With MACE-MPA-0 (machine-learned potential), we obtain for K7CuO4 (No. 44) (remark: doubtful: it relaxed to a cell whose proportions differ from the given one's by over 8%; without LO-TO splitting) a highest zone-center phonon of 367 cm⁻¹.